Calculated properties

Crystal  Symmetry  Case  Functional  Remark  Result
B<sub>12</sub>HfTa<sub>8</sub>V  #12  -  GGA-PBEsol  -  electronic DOS in a window of about ±0.4 eV centered on the Fermi energy 0.257 states/eV per atom; mixing enthalpy with respect to Cmmm Ta<sub>4</sub>VB<sub>6</sub> and Cmmm Ta<sub>4</sub>HfB<sub>6</sub> 7.218 meV per atom
rocksalt manganese mononitride  #225  Bi-on-Mn substitution, 1 in 16  r²SCAN  not the ground state  electronic DOS in a window of about ±0.4 eV centered on the Fermi energy 0.350 states/eV per atom; spin polarisation in the vicinity of the Fermi level 45.27 %; highest spin magnetic moment among all atomic sites 3.624 μB
Se<sub>4</sub>Ti<sub>5</sub>  #87  N-on-Se substitution, 1 in 12  MS-B86bl  -  electronic DOS in a window of about ±0.4 eV centered on the Fermi energy 0.719 states/eV per atom
Co<sub>2</sub>Ge<sub>2</sub>MoSiTi<sub>3</sub>  #6  -  BEEF-vdW  -  electronic DOS in a window of about ±0.4 eV centered on the Fermi energy 0.653 states/eV per atom